Simulation summary

When VO in C2/m (non-spin-polarized) is calculated with DFT-r2SCAN, the volumetric mass density is 5.77 g/cm^3, the cohesive energy Ec is 5.89 eV atom⁻¹ and the electronic density of states at the Fermi level N(EF) is 0.509 per eV per atom. In experiments on VO (Fm-3m), the density is 5.758 g/cm³ and the cohesive energy is 1195 kJ/mol (heats of formation).

We ran DFT-r2SCAN on RbOs(BO3)2 in R-3 and found that its volumetric mass density is 4.93 g/cm^3, its E_compound − E_competing phases is 65 meV atom⁻¹ and its cohesive energy Ec is 5.82 eV atom⁻¹.

When LiMnC in Pbcm is calculated with DFT-r2SCAN, the volumetric mass density is 3.81 g/cm^3, the E_compound − E_competing phases is 60 meV atom⁻¹, the cohesive energy Ec is 4.17 eV atom⁻¹ and the electronic density of states at the Fermi level N(EF) is 0.08 per eV per atom.

We ran DFT-r2SCAN on RhHfO2(BO3) in P-421m and found that its volumetric mass density is 6.45 g/cm^3, its E_compound − E_competing phases is 164 meV atom⁻¹ and its cohesive energy Ec is 6.38 eV atom⁻¹.

We ran DFT-r2SCAN on Y4B in Pmma and found that its volumetric mass density is 4.44 g/cm^3, its E_compound − E_competing phases is 28 meV atom⁻¹, its cohesive energy Ec is 4.69 eV atom⁻¹ and its electronic density of states at the Fermi level N(EF) is 0.72 per eV per atom.

We ran DFT-r2SCAN on Ba2ThGeO6 in P63/mmc and found that its volumetric mass density is 7.09 g/cm^3 and its cohesive energy Ec is 6.11 eV atom⁻¹.

We ran r²SCAN+rVV10 on Bi2ZnFe2O7 in P21 and found that its volumetric mass density is 7.07 g/cm^3 and its cohesive energy Ec is 4.51 eV atom⁻¹.

When Ti2PN in P4/nmm is calculated with r²SCAN+rVV10, the volumetric mass density is 4.38 g/cm^3, the E_compound − E_competing phases is 333 meV atom⁻¹, the cohesive energy Ec is 5.89 eV atom⁻¹ and the electronic density of states at the Fermi level N(EF) is 0.43 per eV per atom.

We ran r²SCAN+rVV10 on Y2Mn3P4 in P21/m and found that its volumetric mass density is 4.27 g/cm^3, its E_compound − E_competing phases is 73 meV atom⁻¹ and its cohesive energy Ec is 4.79 eV atom⁻¹.

We ran r²SCAN+rVV10 on AuCrGeTe5 in Pm and found that its volumetric mass density is 7.18 g/cm^3, its cohesive energy Ec is 3.20 eV atom⁻¹ and its electronic density of states at the Fermi level N(EF) is 0.143 per eV per atom.

We ran DFT-r2SCAN on ScMnAu4 in P4/mmm and found that its volumetric mass density is 13.94 g/cm^3, its E_compound − E_competing phases is 18 meV atom⁻¹, its cohesive energy Ec is 4.06 eV atom⁻¹ and its electronic density of states at the Fermi level N(EF) is 0.35 per eV per atom.

When CuAuCrO5 in C2/m is calculated with r²SCAN+U, the volumetric mass density is 4.24 g/cm^3 and the E_compound − E_competing phases is 139 meV atom⁻¹.

When Na2Be2Ni7ScAl12O36 in Pm is calculated with DFT-r2SCAN, the volumetric mass density is 4.32 g/cm^3, the E_compound − E_competing phases is 48 meV atom⁻¹ and the cohesive energy Ec is 5.61 eV atom⁻¹.

When Na4Cu2NiF10 in P-1 is calculated with DFT-r2SCAN, the volumetric mass density is 3.85 g/cm^3, the E_compound − E_competing phases is 17 meV atom⁻¹ and the cohesive energy Ec is 3.95 eV atom⁻¹.

When TaMn7Ni8As8 in R3m is calculated with DFT-r2SCAN, the volumetric mass density is 7.55 g/cm^3, the E_compound − E_competing phases is 37 meV atom⁻¹, the cohesive energy Ec is 4.17 eV atom⁻¹ and the electronic density of states at the Fermi level N(EF) is 0.21 per eV per atom.

When CuGa2Si2 in P-3m1 is calculated with DFT-r2SCAN, the volumetric mass density is 4.85 g/cm^3, the E_compound − E_competing phases is 27 meV atom⁻¹, the cohesive energy Ec is 3.81 eV atom⁻¹ and the electronic density of states at the Fermi level N(EF) is 0.18 per eV per atom.

When MnCo4Al3 in Im-3m is calculated with DFT-r2SCAN, the volumetric mass density is 6.82 g/cm^3, the E_compound − E_competing phases is 26 meV atom⁻¹, the cohesive energy Ec is 4.54 eV atom⁻¹ and the electronic density of states at the Fermi level N(EF) is 0.44 per eV per atom.

We ran DFT-r2SCAN on Bi2IrO5 in C2/c and found that its volumetric mass density is 10.61 g/cm^3, its E_compound − E_competing phases is 42 meV atom⁻¹ and its cohesive energy Ec is 4.36 eV atom⁻¹.

We ran DFT-r2SCAN on NiGe6 in P-3m1 (non-spin-polarized) and found that its volumetric mass density is 5.76 g/cm^3, its cohesive energy Ec is 4.03 eV atom⁻¹ and its electronic density of states at the Fermi level N(EF) is 0.154 per eV per atom.

When LaAgSb2O5 in P-1 is calculated with r²SCAN+rVV10, the volumetric mass density is 6.62 g/cm^3, the E_compound − E_competing phases is 121 meV atom⁻¹, the cohesive energy Ec is 4.95 eV atom⁻¹ and the electronic density of states at the Fermi level N(EF) is 0.07 per eV per atom.

When Sr2AlSbO6 in Fm-3m is calculated with r²SCAN+rVV10, the volumetric mass density is 5.99 g/cm^3, the E_compound − E_competing phases is -53 meV atom⁻¹ and the cohesive energy Ec is 5.62 eV atom⁻¹.

When Sr2Ti2AsF5 in P4/nmm is calculated with r²SCAN+U, the volumetric mass density is 4.30 g/cm^3, the E_compound − E_competing phases is -12 meV atom⁻¹ and the electronic density of states at the Fermi level N(EF) is 0.01 per eV per atom.

When Be3Zr2O7 in P-421m is calculated with DFT-r2SCAN, the volumetric mass density is 4.84 g/cm^3, the E_compound − E_competing phases is 111 meV atom⁻¹ and the cohesive energy Ec is 6.80 eV atom⁻¹.

We ran DFT-r2SCAN on BeMnS2 in R3m and found that its volumetric mass density is 3.03 g/cm^3, its E_compound − E_competing phases is 84 meV atom⁻¹ and its cohesive energy Ec is 4.32 eV atom⁻¹.

We ran r²SCAN+rVV10 on HfTa2O7 in P212121 and found that its volumetric mass density is 10.82 g/cm^3, its E_compound − E_competing phases is 7 meV atom⁻¹ and its cohesive energy Ec is 7.68 eV atom⁻¹.

We ran DFT-r2SCAN on Zr7N in P63/m (non-spin-polarized) and found that its volumetric mass density is 6.52 g/cm^3, its cohesive energy Ec is 6.09 eV atom⁻¹ and its electronic density of states at the Fermi level N(EF) is 0.532 per eV per atom.

We ran r²SCAN+rVV10 on AsTeO4Br in Pnma and found that its volumetric mass density is 4.75 g/cm^3, its E_compound − E_competing phases is 27 meV atom⁻¹ and its cohesive energy Ec is 3.68 eV atom⁻¹.

When TcAg2Zn in P-31m is calculated with DFT-r2SCAN, the volumetric mass density is 10.09 g/cm^3 and the E_compound − E_competing phases is 44 meV atom⁻¹.

When RuO3 in R-3c is calculated with r²SCAN+rVV10, the volumetric mass density is 5.78 g/cm^3, the cohesive energy Ec is 4.62 eV atom⁻¹ and the electronic density of states at the Fermi level N(EF) is 0.407 per eV per atom.

When La8Be7AlGe4Si4 in P63mc is calculated with DFT-r2SCAN, the volumetric mass density is 5.27 g/cm^3, the E_compound − E_competing phases is 1 meV atom⁻¹, the cohesive energy Ec is 4.67 eV atom⁻¹ and the electronic density of states at the Fermi level N(EF) is 0.41 per eV per atom.

When CoSbO3 in Pbcm is calculated with r²SCAN+U+rVV10, the volumetric mass density is 6.31 g/cm^3 and the E_compound − E_competing phases is 28 meV atom⁻¹.

We ran r²SCAN+rVV10 on SbB2O3F3 in P-1 and found that its volumetric mass density is 3.82 g/cm^3 and its cohesive energy Ec is 5.48 eV atom⁻¹.